Simulation summary

RbGeI2Br [Cm] by r2SCAN+rVV10 shifted to the HSE06 gap => refractive index in the long-wavelength limit 2.62, high-frequency dielectric constant 6.88, index of refraction at 589 nm 3.12, birefringence in the long-wavelength limit 0.554, refractive-index anisotropy at 589 nm 0.985, direct absorption onset at α = 1 μm⁻¹ 1.05 eV
BiPoBr [P3m1] by r2SCAN+rVV10 shifted to the HSE06 gap => refractive index in the long-wavelength limit 3.41, high-frequency dielectric constant 11.6, index of refraction at 589 nm 4.39, birefringence in the long-wavelength limit 0.282, refractive-index anisotropy at 589 nm 0.825, direct absorption onset at α = 1 μm⁻¹ 1.52 eV